compound, system, functional, remark, "lg of the substrate-to-substrate uptake rate ratio, Ru(0001) divided by HfO₂, T = 150 °C", "lg of the substrate-to-substrate uptake rate ratio, Ru(0001) divided by HfO₂, T = 250 °C", "lg of the substrate-to-substrate uptake rate ratio, Ru(0001) divided by HfO₂, T = 350 °C"
bare Ru(0001) surface relative to amorphous HfO₂ with 6.7 OH nm⁻², "initial uptake of tetrakis(dimethylamido)hafnium after the inhibitor 1,3-dimethylimidazol-2-ylidene (100 Pa; a full layer wherever it stays), precursor pressure of 10 Pa", transition-state theory on rev-vdW-DF2//r2SCAN+rVV10 (no better than guessing on published processes), "this method missed its lab check on sticking probabilities; first steps on ideal surfaces, not a film's selectivity; one patch of a glass that a learned potential made; this approach missed its lab check on selectivity; uptake on Ru(0001) is rough", -38.6, -33.3, -29.4